FeLiNiO8V2 (P1, no. 1) by r2SCAN+U → average voltage for full Li extraction 4.70 V, avg. E_bind of Li in the lattice 4.70 eV per atom, voltage averaged over the extraction of all lithium 4.70 V
Lu2O9Pr4 (C2/m, no. 12) by DFT-r2SCAN → ρ 7.68 g cm⁻³
ZrPtSi (P63mc) by DFT-r2SCAN → E_f -1.13 eV per atom
eskolaite (Cr2O3), double counting: fixed, kelvin: 600 by PBEsol+DMFT at 600 K with a fixed double counting, paramagnetic → energy gap from paramagnetic DMFT 2.0 eV, largest long-time local moment (z component, paramagnetic DMFT) 2.9 Bohr magnetons, largest unscreened (instantaneous) local moment along one axis within DMFT 3.05 Bohr magnetons; vs measured: Cr2O3 (R-3c): band gap 3.4 eV
CoIn7Ni14 (C2/m, no. 12) by DFT-PBEsol → mean atomic volume 13.6 Å³/atom
O6Pb2ReTi (C2/m, no. 12) by DFT-r2SCAN → mean atomic volume 12.5 Å³/atom
Ba2MnO2Sb2Zn2 (I4/mmm, no. 139) by DFT-r2SCAN → mean atomic volume 21.5 Å³/atom
As3BiMn2Sr2 (Imm2, no. 44) by DFT-r2SCAN → E_f -0.89 eV per atom
PSi2U7 (Cm, no. 8) by DFT-r2SCAN → mean atomic volume 20.5 Å³/atom
CsF3Tl (Fm-3m, no. 225) by DFT-HSE06 → computed minimum vertical gap between the valence and conduction bands 4.32 eV, ρ 5.78 g cm⁻³, ΔE vs. competing phases 6 meV/atom
1T'-TaTe2 (C2/m), no spin by r2SCAN+rVV10 → E_f -0.43 eV per atom
Be3O4Sr (P-62c, no. 190) by a learned potential → MLIP-relaxed energy of the most stable alternative polymorph from a structure search relative to the MLIP-relaxed crystal 69 meV/atom